DFT results

Calculations on the K1 Pr1 Te4(100) surface [No. 125] (10.2 Å thick film) with GAM yield a D(E) averaged from about 0.2 eV below to about 0.2 eV above EF of 1.488 states/eV per atom and a max. atomic spin moment ms of 2.304 μ_B.
Calculations on the Mo4 W5(100) surface [No. 12] (18.9 Å thick film) with r²SCAN yield a D(E) averaged from about 0.2 eV below to about 0.2 eV above EF of 0.771 states/eV per atom.
Calculations on a (100) film of MgRuGa (about 10 Å thick (on the ordered crystal's own axes)) with r²SCAN yield a D(E) averaged from about 0.2 eV below to about 0.2 eV above EF of 0.514 states/eV per atom.
With HSEsol, we obtain for the C3 Nb3 Ti1(11-20) surface [No. 160] (6.2 Å thick film) (remark: doubtful: the k-mesh, or the interpolation on it, may be too coarse) a D(E) averaged from about 0.2 eV below to about 0.2 eV above EF of 0.404 states/eV per atom.
Calculations on a slab model of the (001) surface of Mo2 Nb1 V6 (thickness ≈ 9 Å, indices referred to the ordered cell, Ta substituted for the outermost V) with vdW-DF-cx yield a D(E) averaged from about 0.2 eV below to about 0.2 eV above EF of 1.296 states/eV per atom.
With r2SCAN+rVV10, we obtain for the (311) surface of fluorite-type PtSn2 [Fm-3m] (7.8 Å film) a D(E) averaged from about 0.2 eV below to about 0.2 eV above EF of 0.371 states/eV per atom.
With r²SCAN, we obtain for the Ag2 Ga1 Sc4 Zn1(11-20) surface [No. 166] (4.7 Å thick film) a D(E) averaged from about 0.2 eV below to about 0.2 eV above EF of 1.049 states/eV per atom.
With r²SCAN, we obtain for a slab model of the (100) surface of Mg3 Pt7 (film thickness ~14 Å, {110}-oriented with respect to the parent cubic axes, In in place of the outermost Mg) a D(E) averaged from about 0.2 eV below to about 0.2 eV above EF of 0.531 states/eV per atom.
Calculations on the Cu8 Fe1(001) surface [No. 139] (5.3 Å thick film) with GGA-PBEsol (remark: not the ground state) yield a D(E) averaged from about 0.2 eV below to about 0.2 eV above EF of 0.700 states/eV per atom and a max. atomic spin moment ms of 2.987 μ_B.
Calculations on the C40 NbSi2(0001) surface [No. 180] (13.1 Å thick film) with GGA-PBEsol yield a D(E) averaged from about 0.2 eV below to about 0.2 eV above EF of 0.654 states/eV per atom.
Calculations on the (110) surface of IrGaGe2 [Cmcm] (3.6 Å film) with HSE06 (remark: doubtful) yield a D(E) averaged from about 0.2 eV below to about 0.2 eV above EF of 0.249 states/eV per atom.
With r²SCAN, we obtain for the Fe1 Rh1 Ti4(110) surface [No. 123] (4.2 Å thick film) (remark: doubtful) a D(E) averaged from about 0.2 eV below to about 0.2 eV above EF of 1.258 states/eV per atom.
With GGA-PBEsol, we obtain for the B1 Pd6 Zn2(111) surface [No. 225] (18.3 Å thick film) a D(E) averaged from about 0.2 eV below to about 0.2 eV above EF of 0.355 states/eV per atom.
With r²SCAN, we obtain for the Ni13 V2(010) surface [No. 2] (11.4 Å thick film) a D(E) averaged from about 0.2 eV below to about 0.2 eV above EF of 1.341 states/eV per atom.
Calculations on the Ga3 Sr2(100) surface [No. 43] (7.8 Å thick film) with SG4 yield a D(E) averaged from about 0.2 eV below to about 0.2 eV above EF of 0.639 states/eV per atom.
With HSE06, we obtain for the Ca2 Pd2 Sr1(100) surface [No. 127] (11.8 Å thick film) (remark: doubtful) a D(E) averaged from about 0.2 eV below to about 0.2 eV above EF of 0.327 states/eV per atom.
With HSEsol, we obtain for the Ni3 Pt1(100) surface [No. 139] (5.4 Å thick film) (remark: doubtful: the cells may be in different spin or electronic states, so their differences needn't come from the stated change) a D(E) averaged from about 0.2 eV below to about 0.2 eV above EF of 0.250 states/eV per atom, a DOS spin polarization near EF of -10.22 % and a max. atomic spin moment ms of 1.216 μ_B.
With GGA-PBEsol, we obtain for the Ga1 Pt4 Zn3(100) surface [No. 139] (4.0 Å thick film) (remark: doubtful) a D(E) averaged from about 0.2 eV below to about 0.2 eV above EF of 0.476 states/eV per atom.
With GGA-PBEsol, we obtain for a (110) film of HfTiNbSn (about 12 Å thick, with Al for the outermost Sn) a D(E) averaged from about 0.2 eV below to about 0.2 eV above EF of 1.058 states/eV per atom.
Calculations on the Ni6 Pt1 Zn2(100) surface [No. 12] (7.6 Å thick film) with HISS yield a D(E) averaged from about 0.2 eV below to about 0.2 eV above EF of 0.203 states/eV per atom, a DOS spin polarization near EF of 6.75 % and a max. atomic spin moment ms of 0.990 μ_B.
With r²SCAN, we obtain for Fe2 Ir1 [No. 12] a D(E) averaged from about 0.2 eV below to about 0.2 eV above EF of 0.682 states/eV per atom, a DOS spin polarization near EF of -24.75 % and a max. atomic spin moment ms of 3.050 μ_B.
With r²SCAN, we obtain for the Rh1 V1(100) surface [No. 65] (14.4 Å thick film) a D(E) averaged from about 0.2 eV below to about 0.2 eV above EF of 1.064 states/eV per atom.
Calculations on the In5 Sr1(11-20) surface [No. 191] (10.3 Å thick film) with r²SCAN (remark: doubtful) yield a D(E) averaged from about 0.2 eV below to about 0.2 eV above EF of 0.448 states/eV per atom.
Calculations on the As4 Ca1 Cu8(101) surface [No. 87] (10.7 Å thick film) with r2SCAN+rVV10 yield a D(E) averaged from about 0.2 eV below to about 0.2 eV above EF of 0.392 states/eV per atom.
With GGA-PBEsol, we obtain for the (100) surface of LaAg2Al2 [P4/nmm] (11.0 Å film) a D(E) averaged from about 0.2 eV below to about 0.2 eV above EF of 0.742 states/eV per atom.
With GGA-PBEsol, we obtain for the Ge6 Ir4 Y1(001) surface [No. 121] (8.9 Å thick film) a D(E) averaged from about 0.2 eV below to about 0.2 eV above EF of 0.377 states/eV per atom.
With GGA-PBEsol, we obtain for Co1 Ni1 Si2 [No. 4] a D(E) averaged from about 0.2 eV below to about 0.2 eV above EF of 0.407 states/eV per atom.
Calculations on the In3 Ni1 Pd1(10-10) surface [No. 164] (11.5 Å thick film) with HSE06 yield a D(E) averaged from about 0.2 eV below to about 0.2 eV above EF of 0.357 states/eV per atom.
With r2SCAN+SOC, we obtain for the Ag1 Ir1 Sc1 Zr1(110) surface [No. 216] (7.0 Å thick film) a D(E) averaged from about 0.2 eV below to about 0.2 eV above EF of 0.721 states/eV per atom.
With AM05, we obtain for the Ba5 Mg1(110) surface [No. 123] (9.2 Å thick film) a D(E) averaged from about 0.2 eV below to about 0.2 eV above EF of 1.168 states/eV per atom.
With GAM, we obtain for the Au2 Sr1 Zn2(100) surface [No. 129] (4.5 Å thick film) (remark: doubtful: the k-mesh, or the interpolation on it, may be too coarse) a D(E) averaged from about 0.2 eV below to about 0.2 eV above EF of 0.402 states/eV per atom.
With vdW-DF-C09, we obtain for In1 Pd2 Sn1 Sr1 [No. 129] a D(E) averaged from about 0.2 eV below to about 0.2 eV above EF of 0.557 states/eV per atom.